1. the gas-phase dissociation Ni(CO)3(NMe3)⁻ (in loosely held pieces) → Ni(CO)2(NMe3)⁻ + CO: ωB97M-V//ωB97X-D3(BJ) (remark: not checked against measurements; the double hybrid and the other functionals disagree) dissociation energy (T = 0 K) 1.54 eV
2. amorphous InGaZnO4 of low density (5.24 g/cm³), O atom (bonded to 1 Ga and 2 Zn; 3.95 Å from the defect) at an O vacancy (charge 0; the missing O was bonded to 2 In and 2 Zn; nearest metals In at 1.8 Å, In at 2.2 Å, Zn at 2.5 Å and Zn at 2.6 Å): DFT (r2SCAN) (remark: not checked against measurements; a learned potential made the glass; with the core hole its sign may differ) initial-state O 1s core-level shift (CLS) from the mean O binding energy in the defect-free film -0.12 eV, ΔEB(O 1s, initial state) with respect to the same site in the defect-free cell 0.00 eV
3. polar orthorhombic (Pca21) Hf0.25Zr0.75O2 with uncompensated vacancies on 6.25% of the O sites, stress-free, one quasi-random Zr24Hf8O60 cell, uniform polarization reversal with oxygen crossing the cation planes, through Pbcm: r2SCAN+rVV10 mean anion–cation relative displacement 0.677 Å, effective charge per anion over the polarization reversal path -2.08 e
4. the transition state of the gas-phase protolysis GeH4 + HCl → GeH3Cl + H2, singlet path: ωB97X-D3(BJ) forming H–H bond length 0.89 Å, Mayer bond order of the forming H-H bond 0.52
5. α-Al2O3 in R-3c, Zn on Al's site, charge -1: HSE06 (partly with r2SCAN force constants) + T-matrix (remark: not checked against measurements; the defect's scattering is probably a little low; a weak resonance can come from the cell's size) phonon-scattering resonance frequency f_res 4.5 THz
6. tetragonal (P42/nmc) ZrO2 with Ti on 12.5% of the cation sites, clamped to the polar phase's (001) plane at +2% biaxial strain, in its own lowest orientation, one quasi-random Zr28Ti4O64 cell: HSE06 on r2SCAN+rVV10 geometries (remark: not checked against measurements; the tetragonal cell is distorted, and is tetragonal only on average) calculated VBM–CBM gap (counting any defect levels) 5.06 eV
7. amorphous gallium zinc oxide with an atomic Ga:Zn ratio of 1:1, O atom (neighbours Ga at 1.86 Å (which has 3 O), Ga at 1.89 Å (4 O), Zn at 2.02 Å (4 O); 3.23 Å from the defect) at an O vacancy holding one H (charge 0; as H on metal; the missing O was bonded to 2 Ga and 1 Zn; nearest metals Zn at 1.8 Å, Ga at 1.9 Å, Ga at 2.1 Å, Zn at 3.4 Å and Ga at 3.5 Å): HSE06 on r2SCAN geometries (remark: not checked against measurements; a learned potential made the glass; this form is never the stable one in HSE06) A_iso(¹⁷O) -48.8 MHz, smallest-magnitude principal value of the ¹⁷O hyperfine tensor -39.6 MHz, ¹⁷O hyperfine principal value (intermediate in magnitude) -39.9 MHz, principal value of A(¹⁷O) with the largest magnitude -67.1 MHz
8. wurtzite AlN co-doped with Zn (12.5% of cation sites) and Ti (12.5% of cation sites), stress-free, one quasi-random Al36Zn6Ti6N48 cell: r2SCAN+rVV10 (remark: this method missed its lab check) ε∞,⊥ 4.99, ion-clamped dielectric constant parallel to c 5.36
9. Ta(CH3)3Cl adsorbed on the N-terminated (10-11) surface of ε-TaN: rev-vdW-DF2 (remark: some starts fell apart, so it may be short-lived) adsorbate net charge from Bader charge analysis -0.28 e, Δφ on adsorption at 1.12 nm² per adsorbate 0.03 eV, maximum harmonic vibrational wavenumber of the adsorbate 3005 cm⁻¹
10. Al(iPr-amd)I2 adsorbed on Al/Co-terminated CoAl(110), iPr-amd: N,N'-diisopropylacetamidinate: rev-vdW-DF2 (remark: this method missed its lab check; an adsorbate has partly split) Ead (negative = bound) -3.61 eV, E_form (ref. Al(s), CH4(g), NH3(g), HI(g), H2(g)) -0.36 eV
11. initially bare Al(111), after adsorbing 10.9 Cl per nm², removal of one surface atom as AlCl2(g), 0.83 nm² cell: rev-vdW-DF2//r2SCAN+rVV10 (remark: not checked against measurements; a rebuilt layer, which a real surface needn't reach; an upper bound) minimum removal energy over the sites sampled, any ligands coming from the surface 2.46 eV
12. In-substituted wurtzite Al0.67Sc0.33N (8.33% cation-site substitution), stress-free, one quasi-random Al28Sc16In4N48 cell, uniform polarization reversal through the layered hexagonal structure: DFT (PBEsol) (remark: not checked against measurements) activation barrier for ferroelectric switching 75.1 meV per formula unit, energy of the polarization-reversed state with respect to the starting state, for a fixed dopant arrangement 3.7 meV per formula unit, Ps along c (ΔP/2) 109.5 μC/cm2
13. aqueous cleavage of the Sn-O bond of Sn(OH)3-OZn(OH)(H2O)2 (a cluster model of an oxide of In, Ga, Zn or Sn, such as IGZO or ITO) by HF with H3O⁺, 3 further explicit waters, etchant at 1 mol/L, its parts already together, a path on which the metal first binds the new group: r2SCAN-D4/SMD//B3LYP-D4 (remark: this method missed its lab check; the change with temperature is unreliable; the metal has fewer neighbors than in many solids, so may react far more easily than its film; the metal may hold too few waters; ωB97M-V's barriers on metals are below measured ones; forms with a further bridge, which can be much lower, were left out) common logarithm of the transition-state theory (TST) rate per bond per second with 1 molar pre-associated etchant at 80 °C 8.0
14. gas-phase reaction SiCl3(CH2CH2CH3) + Si(OCH3)(OSiH3)3 → SiCl2(OCH3)(CH2CH2CH3) + SiCl(OSiH3)3, second reactant: a molecular model of a methoxy group; surface modeled: silica: ωB97M-V//ωB97X-D3(BJ) κ_Eckart (highest TS, 100 °C) 1, κ_Eckart (highest TS, 200 °C) 1, κ_Eckart (highest TS, 300 °C) 1, κ_Eckart (highest TS, 400 °C) 1
15. rock-salt TiC in Fm-3m, Si on Ti's site: DFT (r2SCAN) (remark: not checked against measurements) Ω_rel -3.2 Å³, rate of change of formation energy with (001) in-plane biaxial tensile strain 79 meV/%, formation energy change per unit tensile strain under [100] uniaxial stress 32 meV/%
16. phosphosilicate glass (PSG) with P:Si = 1:8 (Si32P4O74 model), one CO2 molecule, at one cell's bottleneck, in a ring of 10 Si and 10 O atoms, centred 2.09 Å from the nearest atom of the undisturbed glass, closest contact C to O 2.52 Å: r2SCAN+rVV10 (remark: the glass is a bond-switching model) distance covered in the barrier-crossing hop 2.1 Å, net displacement of the most displaced host atom in the barrier-crossing event 0.8 Å, single-jump Ea from the less stable side (coarser settings) 0.10 eV, Em of that single hop from its lower-energy site (coarser settings) 0.54 eV